- the aqueous cleavage of the B-O bond of BF2-OSi(OH)3 (a cluster model of borosilicate glass) by water (helped by NH3), 3 further explicit waters, etchant at 1 mol/L, associative path: ωB97M-V/C-PCM//B3LYP-D4 (remark: this method missed its lab check; rough, as its top isn't a saddle) Gibbs energy barrier at 25 °C (largest rise from the reactants or any minimum reached first) 82.0 kJ/mol, log10 of the Eyring rate per bond in s⁻¹ (25 °C, 1 mol/L of etchant) -1.6
- SiHCl₃* dissociating into SiCl₃* and H* on Ru/Si-terminated RuSi (CsCl type) (110) precovered with 2.1 trimethylenemethane per square nanometre, 0.97 nm² cell, tmm: trimethylenemethane: rev-vdW-DF2 (remark: this method missed its lab check on clean surfaces' barriers; it may split as it lands; a lower path may have been missed) activation barrier from the adsorbed reactant 0.10 eV
- 7 at.% F-doped silica glass (SiOF) modeled as Si₃₆F₈O₆₈, reaction Si-O + H2S → Si-SH + H-O of one molecule with one Si-O bond, at one 1.63 Å bond picked for a low product, with the attacked Si bonded to 4 O, and the leaving O to 2 Si at an angle of 128° to the bond: r2SCAN on r2SCAN+rVV10 geometries (remark: the same calculation in r2SCAN+rVV10 missed its lab check on reaction energies; the glass is a bond-switching model) reaction energy (from the free gas and the empty glass, negative if favourable) 0.39 eV
- low-density a-InGaZnO₄ (ρ = 4.75 g/cm³), metal with a share of the trapped electrons at an O vacancy (charge 0): r2SCAN ΔSCF (remark: not checked against measurements; a learned potential made the glass; some sites aren't minima in HSE06; some sites include a lasting rearrangement of the glass) core-level In 3d binding-energy shift (relative to its element's mean in the defect-free film, highest of 34 sites where that is In) 0.32 eV, scatter (1σ) of the core-level In 3d binding-energy shift (over 34 sites where that is In) 0.34 eV, core-level In 3d binding-energy shift (relative to its element's mean in the defect-free film, mean over the 16 sites where it's bonded to 3 O) -0.16 eV, core-level In 3d binding-energy shift (relative to its element's mean in the defect-free film, mean over the 16 sites where it's bonded to 4 O) -0.32 eV
- V2AlC (P63/mmc), Zr migration by the vacancy mechanism, on Al's site, paired with a vacancy of Al: PBEsol on r2SCAN geometries (remark: not checked against measurements) solute-vacancy binding energy (positive if they attract) 0.02 eV
- HF₂⁻-induced Si–Si cleavage of Si(SiH₃)(OH)₂-SiH₃ in water (cluster model for Si), 2 further explicit waters, etchant at 1 mol/L, associative path: ωB97M-V/C-PCM//B3LYP-D4 (remark: this method missed its lab check; the change with temperature is unreliable) log10 of the Eyring rate per bond in s⁻¹ (80 °C, 1 mol/L of etchant) 4.2
- formation of cyclo[CH₂CHCHCHCHCH]* and H* from 1,3-cyclohexadiene adsorbed on Pt(111), chd: 1,3-cyclohexadiene: RPBE//rev-vdW-DF2 (remark: not checked against measurements) reaction energy (each species adsorbed separately) -0.14 eV
- zinc-blende Si₀.₅Ge₀.₅ (F4̄3m), (B(Ge)–P(Ge)) defect complex, an ordered alloy, charge 0, Cs symmetry: PBEsol at r2SCAN's lattice mean distance from B to 4 Si neighbours (for the defect's B, 64-site cell, one k-point) 2.095 Å, mean distance from P to 4 Si neighbours (for the defect's P, 64-site cell, one k-point) 2.383 Å
- bilayer of GaSe-type Ga2SSe (S-Ga-Ga-Se from the bottom) on H-MoTe2 with its upper layer shifted 1/6 of the cell's long diagonal from AbA AbbA stacking, sites lettered from the bottom, anions in capitals, strained to a common lattice, AbA BccB is at 1/3: r2SCAN+rVV10 (remark: not checked against measurements) energy relative to AbA BccB stacking 47.65 meV per unit cell, interlayer spacing between the facing atomic planes 3.758 Å, electrostatic potential step (vacuum above minus below) 241.2 mV
- bare GaN(101̄0), band of the antisymmetric deformation of CH3 bonded to N (mixed with the umbrella of CH3 bonded to N; the lower in wavenumber of 2 such; 2 modes per cell) at the reacting site after the step SiMe3(NMe2) → SiMe3* + NMe2*, 1.0 nm² cell: rev-vdW-DF2 (remark: the product may have lower forms) harmonic wavenumber (intensity-weighted mean) 1389 cm-1
- monoclinic HfO2 (P21/c), N on O's site next to interstitial Cu, charge -1, spin 1/2, on the O site with 4 Hf at a mean 2.20 Å, about C1 symmetry: DFT-HSE06 (remark: this charge is never the stable one) net spin on all the Cu atoms 0.26 electrons, net spin on all the Hf atoms 0.39 electrons, net spin on all the N atoms 0.01 electrons, net spin on all the O atoms 0.34 electrons
- β-Si₃N₄(0001) slab terminated by 6.0 NH₂ and 6.0 NH per square nanometer of surface, C atom (in C6H18N3Si; bonded to 3 H and N; one of 6 alike) of the adsorbed product of the step N-H* + SiH(NMe2)3 → N-Si(NMe2)3* + H2, coverage 0.67 per nm²: r2SCAN on r2SCAN+rVV10 geometries (remark: the product may have lower forms) Bader charge of C (ground state) 0.38 e, Bader charge of C (with the core hole, counting its charge) -0.74 e, adsorbate's gain of Bader electrons with the core hole (which overstates the charge transfer) 0.09, range of the initial-state C 1s shifts over the like atoms (highest less lowest) 0.43 eV
- m-ZrO₂ (1̄11) slab in vacuum (P21/c, 6 cation layers), bare, doped with 2 Sc for Zr and 1 O vacancy per 44 Å² cell, dopants in the second cation layer: r2SCAN+rVV10 (remark: not checked against measurements; includes a move of the O vacancy to the surface) mean effective coordination number of Sc 6.55, mean bond length of Sc 2.175 Å, mean Bader charge of Sc 2.12 e, shortest distance from Sc to Sc 3.40 Å, shortest distance from Sc to O vacancy 4.72 Å, mean change in the bond vectors far from the dopants 0.06 Å
- amorphous indium gallium oxide with an atomic In:Ga ratio of 1:5, O atom (bonded to 3 Ga; 2.92 Å from the defect) at an O vacancy (charge 0; the missing O was bonded to 3 Ga; nearest metals Ga at 1.5 Å, Ga at 1.8 Å, Ga at 2.4 Å, Ga at 2.9 Å and In at 3.6 Å): LAK on r2SCAN geometries (remark: such values missed their lab check; a learned potential made the glass) quadrupole coupling C_Q of ¹⁷O 4.87 MHz
- Ge4SeS3 (P-1), W on Ge's site, an ordered alloy, on the 2i site with 3 S neighbours at a mean 2.44 Å: DD-RSH-CAM distance from the W atom to its nearest neighbour, S (charge +1) 2.42 Å, displacement of the W atom from the lattice site (charge +1) 0.80 Å, distance from the W atom to its nearest neighbour, S (charge 0) 2.42 Å, displacement of the W atom from the lattice site (charge 0) 0.85 Å, distance from the W atom to its nearest neighbour, S (charge -1) 2.42 Å, displacement of the W atom from the lattice site (charge -1) 0.89 Å
- sapphire (Al₂O₃), Si(Al), net spin 0 μB at charge +1 and 1 μB at charge 0: HISS (remark: one charge is never the lowest (negative U); from an extrapolated curve; such barriers missed their lab check, and real ones can be far lower) classical capture barrier from the configuration-coordinate curves (electron capture at charge +1) 0.39 eV, Marcus capture barrier (electron capture at charge +1) 0.33 eV, Marcus capture barrier (hole capture at charge 0) 2.30 eV
- Al(Me-amd)Cl₂ on the Al/Ni-terminated NiAl(110) surface, Me-amd: N,N'-dimethylacetamidinate: r2SCAN+rVV10//rev-vdW-DF2 (remark: the same calculation in rev-vdW-DF2 missed its lab check on binding energies) harmonic free energy of adsorption at 10 Pa (200 °C) -0.13 eV, harmonic free energy of adsorption at 10 Pa (300 °C) 0.18 eV
- non-crystalline In–Ga–Zn oxide with [In]:[Ga]:[Zn] = 1:1:2, O atom (bonded to 2 In and 1 Ga; 3.56 Å from the defect) at an O vacancy holding one H (charge -1; as H on metal; the missing O was bonded to 1 In, 1 Ga and 2 Zn; nearest metals In at 1.6 Å, Ga at 1.6 Å, Zn at 2.5 Å, Ga at 2.9 Å and Zn at 2.9 Å): HSE06 on r2SCAN geometries (remark: such values missed their lab check; a learned potential made the glass; metals trap two of the electrons, and in HSE06 such forms are almost never as stable as charge +1; the sign means little, as η is near 1) quadrupole coupling C_Q of ¹⁷O 4.38 MHz
- non-crystalline In–Ga–Zn oxide with [In]:[Ga]:[Zn] = 2:1:3, O atom (bonded to 1 In and 2 Ga; 3.00 Å from the defect) at an O vacancy holding one H (charge -1; as H on metal; the missing O was bonded to 2 In and 1 Ga; nearest metals Ga at 2.0 Å, In at 2.4 Å, In at 2.4 Å, Zn at 3.1 Å and Ga at 3.1 Å): DFT-r2SCAN (remark: not checked against measurements; a learned potential made the glass; it may ionize in a larger cell; metals trap two of the electrons, and in HSE06 such forms are almost never as stable as charge +1; includes a lasting rearrangement of the glass; without the cell's charged background, about 0.2 eV higher per unit of positive charge; with the core hole its sign may differ) initial-state O 1s binding-energy shift (relative to its element's mean in the defect-free film) 0.15 eV, initial-state O 1s binding-energy shift (relative to the same atom without the defect) 0.09 eV
- β-Ga2O3 (C2/m), Zn on Ga's site next to interstitial H, charge +1, spin 1/2, on the Ga site with 4 O at a mean 1.84 Å, about C1 symmetry, nucleus: Ga with 4 O at 1.81 to 1.91 Å, 1.91 Å from the atom with the most spin: r2SCAN on HSE06 geometries quadrupole coupling eQVzz/h of ⁶⁹Ga 28.8 MHz, net spin on the atom (in its Voronoi cell) -0.006 electrons
- elementary step Zn(C₂H₅)₂* → Zn(C₂H₅)* + C₂H₅* on the Ir(111) surface precovered by acetylacetonate (3.1 per nm²), 1.61 nm² cell, acac: acetylacetonate: harmonic transition-state theory on rev-vdW-DF2 (remark: this method missed its lab check on clean surfaces' barriers; it may split as it lands; the layer has a lower arrangement that the search missed; the layer rearranges into a higher form than its reference, and a lower one may exist; the search may have missed a lower arrangement of the layer; getting through the layer probably has a higher barrier; may be too fast, as any rise to the separated fragments isn't counted) log10 of the forward rate constant in s⁻¹ (200 °C) 5.2, log10 of the forward rate constant in s⁻¹ (300 °C) 6.1, log10 of the forward rate constant in s⁻¹ (400 °C) 6.7
- Mo₂C (Pbcn), Siᵢ: DFT-r2SCAN Bader charge of Si 0.46 e, magnetic moment of Si 0 μB, relaxation volume 13.7 Å³, shortest Si-C distance 2.02 Å, shortest Si-Mo distance 2.29 Å
- dimerized Si(100) (2×1) with a single Br chemisorbed on every dimer atom, one impact of a neutral 25 eV He atom, incident along the normal, aimed at a point 0.1 Å from the highest Si atom, on a line that passes 0.77 Å from Br 2.1 Å above the top and 0.10 Å from Si at the top, slab at 0 K, at the moment of the greatest force on the projectile: r2SCAN molecular dynamics (remark: one trajectory, not a mean) force on the projectile 35.1 eV/Å, distance from the projectile to the nearest Br atom 1.14 Å, kinetic energy of the projectile 10.50 eV
- MoBr₂(ads) → MoBr(ads) + Br(ads) on MoSi₂(112) (tetragonal, Si termination, O precoverage 12.1 nm⁻²), 1.24 nm² cell: optB88-vdW//rev-vdW-DF2 (remark: this method puts whole depositions too far uphill; the surface itself rearranges; a bond is so stretched that an adsorbate may be little more than its pieces; the layer rearranges into a higher form than its reference, and a lower one may exist; the layer has a lower arrangement that the search missed; may include a further rebuilding of the surface) reaction energy (each species adsorbed separately) -0.16 eV